DFT results

| formula | system | functional | remark | log10 of the equilibrium fractional coverage by the intact molecule at 250 °C, ignoring reactions |
|---|---|---|---|---|
| bare (0001) face of ruthenium | Hf(NO3)4 adsorbed on a full inhibitor layer of bis(dimethylamino)dimethylsilane (bound by SiMe2(NMe2)2 → SiC6H17N2* + ½ H2; 1.9 per nm²), 1.57 nm² supercell, gas pressure 10 Pa | transition-state theory on rev-vdW-DF2//r2SCAN+rVV10 | not checked against measurements; the inhibitors move aside, over an unknown barrier; with estimated vibrations | 0.0 |
| hydroxylated (-111) surface of monoclinic ZrO2, with 4.5 bridging OH groups per nm² | HfCl4 adsorbed on a full inhibitor layer of (dimethylamino)trimethylsilane (bound by SiMe3(NMe2) + H* → SiC3H9* + C2H7N; 3.0 per nm²), 1.33 nm² supercell, gas pressure 10 Pa | transition-state theory on optB88-vdW//r2SCAN+rVV10 | not checked against measurements; with estimated vibrations | -9.0 |